Compound  Symmetry  Functional  ΔHf [eV/atom]
cubic ordered V3Ge0.5Si0.5  Pm-3  PBEsol  -0.45
triclinic O32S8Te7W  P1  r²SCAN  -1.10
orthorhombic intermetallic Sc3Sn7  Cmmm  r²SCAN  -0.38
orthorhombic Ga2GeN4Zn  Pmn2_1  r²SCAN  -0.48
double perovskite O6Sr2UZn  -  r²SCAN  -3.01
orthorhombic intermetallic CrAl6  Cmcm  revTPSS  -0.05
cubic intermetallic Nb6RuZn  Pm-3  r²SCAN  -0.17
hexagonal LuScO3 (lutetium scandium oxide)  P6_3cm  r²SCAN  -3.81
ludwigite-type B2HfNi5O10  -  r2SCAN+U  -2.01
monoclinic CsSe3Te  P2_1/c  r²SCAN  -0.56
Ba2Bi2O5  P21/c  r2SCAN+rVV10  -2.16
orthorhombic yttrium scandium sulfide YSc2S4  Cmcm  r²SCAN  -2.27
monoclinic Ge5Te7  C2/m  r2SCAN+rVV10  0.04
monoclinic cesium bismuth selenide Cs3Bi7Se12  Cm  r²SCAN  -0.72
orthorhombic magnesium silicon nitride  Pna2_1  r²SCAN  -1.37
trigonal Ba12La7Nb8O60ScTi8  P3m1  r²SCAN  -3.36
orthorhombic silver bismuth oxide Ag2BiO3  Pnn2  r2SCAN+rVV10  -0.68
cubic cadmium peroxide  Pa-3  r²SCAN  -0.67
tetragonal GaGe2Sb  I-42d  r2SCAN+rVV10  0.01
monoclinic scandium selenide ScSe2  C2/m  r²SCAN  -1.54
tetragonal sodium magnesium tin sulfide Na2MgSnS4  I-4  r2SCAN+rVV10  -1.16
Ca2InPN4  Pmn21  HSE06  -0.72
monoclinic lithium copper zirconium telluride LiCuZrTe3  C2/m  r²SCAN  -0.84
VNi  I41/amd  r²SCAN  -0.11
rhombohedral DySbTe3  R3m  rev-vdW-DF2  -0.74
Pt7Sb  Fm-3m  r²SCAN  -0.10
double perovskite Ba2ScTaO6  Fm-3m  r²SCAN  -3.50
tetragonal lanthanum bismuth telluride La5BiTe4  I4/mmm  r2SCAN+rVV10  -1.74
rhombohedral intermetallic Ca2Cu2Zn15  R-3m  r2SCAN+rVV10  -0.19
orthorhombic Ge4Se9  Pca2_1  r2SCAN+D4  -0.28
cubic As15In16N  I-43m  r2SCAN+rVV10  -0.32
monoclinic intermetallic Rh2In5  C2/m  r²SCAN  -0.36